Q: What does HSE06 ΔSCF on r²SCAN geometries give for an In atom (with a share of the trapped electrons; neighbours O at 2.11, 2.19, 2.22 and 2.24 Å; nearest metal In at 2.86 Å; 2.38 Å from the defect) at interstitial H (charge -1; as a hydroxyl; nearest metals Ga at 2.3 Å, In at 2.4 Å, In at 2.4 Å, Zn at 2.5 Å and Ga at 2.5 Å) in amorphous multicomponent oxide with In, Ga and Zn cations in a mole ratio of 2:2:1 (remark: not checked against measurements; a learned potential made the glass; it may ionize in a larger cell; metals trap two of the electrons, and in HSE06 such forms are almost never as stable as charge +1; without the cell's charged background, about 0.2 eV higher per unit of positive charge)?
A: The core-level In 3d binding-energy shift (relative to its element's mean in the defect-free film) is -0.81 eV.